compound; case; method; remark; ¹⁷O C_Q [MHz]; η (EFG)
amorphous InGaZnO4 of low density (4.75 g/cm³); O atom (bonded to 2 In and 1 Zn at 1.82 to 2.12 Å), defect-free, quenched sample 7; r2SCAN meta-GGA; "such values missed their lab check; a learned potential made the glass; the sign means little, as η is near 1"; 2.72; 0.99